Calculated properties

r²SCAN-D4/SMD//B3LYP-D4 with 12 explicit outer waters run on aqueous-phase complexation reaction NbO(OH)3(H2O)2 + C10H16N2O8 ⇌ NbO(C10H13N2O8)(H2O) + 4 H2O, ligand, in any protonation state: ethylenediaminetetraacetate (remark: not checked against measurements, and ωB97M-V/SMD's mean absolute error on binding constants is 2.5 log units) finished: logarithm of the equilibrium constant (log_10 K) at 25 °C = 7.7
ωB97M-V/SMD//B3LYP-D4 with 12 explicit outer waters plus a DLPNO-CCSD(T) correction found without them run on complex formation in water (C7H6O3 + [Hf(OH)6]²⁻ → [Hf(C7H4O3)(OH)4]²⁻ + 2 H2O), ligand, in any protonation state: salicylate (remark: not checked against measurements, and ωB97M-V/SMD's mean absolute error on binding constants is 2.5 log units; a structure keeps a stray imaginary mode) finished: logarithm of the equilibrium constant (log_10 K) at 25 °C = 14.3
r²SCAN-D4/SMD//B3LYP-D4 with 12 explicit outer waters run on aqueous-phase complexation reaction Ru(OH)4(H2O)2 + C2H5NO2 ⇌ Ru(C2H4NO2)(OH)3(H2O) + 2 H2O, ligand, in any protonation state: glycinate (remark: not checked against measurements, and ωB97M-V/SMD's mean absolute error on binding constants is 2.5 log units) finished: logarithm of the equilibrium constant (log_10 K) at 25 °C = 3.2
PBE0-D3(BJ)/SMD//B3LYP-D4 with 12 explicit outer waters run on aqueous-phase conversion of [Ge(C6H4O2)(OH)3]⁻ to [Ge(C6H4O2)2(OH)(H2O)]⁻ by C6H6O2 with release of H2O, ligand, in any protonation state: catecholate (remark: not checked against measurements, and ωB97M-V/SMD's mean absolute error on binding constants is 2.5 log units) finished: logarithm of the equilibrium constant (log_10 K) at 25 °C = 7.2
ωB97M-V/C-PCM//B3LYP-D4 with no outer waters run on aqueous-phase complexation reaction Hf(OH)4(H2O)2 + C6H9N3O2 ⇌ Hf(C6H8N3O2)(OH)3(H2O) + 2 H2O, ligand, in any protonation state: L-histidinate (remark: not checked against measurements, and ωB97M-V/SMD's mean absolute error on binding constants is 9.3 log units) finished: logarithm of the equilibrium constant (log_10 K) at 25 °C = 10.2
PBE0-D3(BJ)/SMD//B3LYP-D4 with 12 explicit outer waters run on aqueous equilibrium [Sb(OH)6]⁻ + C6H6O2 ⇌ [Sb(C6H4O2)(OH)4]⁻ + 2 H2O, ligand, in any protonation state: catecholate (remark: not checked against measurements, and ωB97M-V/SMD's mean absolute error on binding constants is 2.5 log units) finished: logarithm of the equilibrium constant (log_10 K) at 25 °C = 6.2
ωB97M-V/SMD//B3LYP-D4 with 12 explicit outer waters run on addition of C2H4O2 to [AsO2(C2H3O2)(OH)]⁻ in water to give [AsO(C2H3O2)2(OH)2]⁻, ligand, in any protonation state: acetate (remark: not checked against measurements, and ωB97M-V/SMD's mean absolute error on binding constants is 2.5 log units; a species may have a lower form) finished: logarithm of the equilibrium constant (log_10 K) at 25 °C = -4.3, standard reaction Gibbs energy at 25 °C = 24.6 kJ/mol
LC-ωPBE-D3(BJ)/SMD//B3LYP-D4 with no outer waters run on aqueous-phase association [B(H2PO4)(OH)2] + H3PO4 ⇌ [B(H2PO4)2(OH)(H2O)], ligand, in any protonation state: phosphate (remark: not checked against measurements, and ωB97M-V/SMD's mean absolute error on binding constants is 9.3 log units) finished: logarithm of the equilibrium constant (log_10 K) at 25 °C = -0.8
r²SCAN-D4/SMD//B3LYP-D4 with no outer waters run on the aqueous equilibrium [MoO2(C2O4)(H2O)2] + C2H2O4 ⇌ [MoO2(C2HO4)2(H2O)] + H2O, ligand, in any protonation state: oxalate (remark: not checked against measurements, and ωB97M-V/SMD's mean absolute error on binding constants is 9.3 log units) finished: logarithm of the equilibrium constant (log_10 K) at 25 °C = -1.5
ωB97M-V/SMD//B3LYP-D4 with no outer waters run on aqueous-phase complexation reaction Zr(OH)4(H2O)2 + C4H6O4 ⇌ Zr(C4H4O4)(OH)2(H2O)2 + 2 H2O, ligand, in any protonation state: succinate (remark: not checked against measurements, and ωB97M-V/SMD's mean absolute error on binding constants is 9.3 log units) finished: logarithm of the equilibrium constant (log_10 K) at 25 °C = 6.8, standard reaction Gibbs energy at 25 °C = -38.7 kJ/mol
PBE0-D3(BJ)/SMD//B3LYP-D4 with no outer waters run on the aqueous equilibrium [Sb(H3SiO4)(OH)2] + H4SiO4 ⇌ [Sb(H3SiO4)2(OH)(H2O)], ligand, in any protonation state: silicate (remark: not checked against measurements, and ωB97M-V/SMD's mean absolute error on binding constants is 9.3 log units) finished: logarithm of the equilibrium constant (log_10 K) at 25 °C = -0.4
ωB97M-V/C-PCM//B3LYP-D4 with no outer waters run on the aqueous equilibrium [TiO(OH)4]²⁻ + C6H6O ⇌ [TiO(C6H5O)(OH)3]²⁻ + H2O, ligand, in any protonation state: phenolate (remark: not checked against measurements, and ωB97M-V/SMD's mean absolute error on binding constants is 9.3 log units) finished: logarithm of the equilibrium constant (log_10 K) at 25 °C = 3.9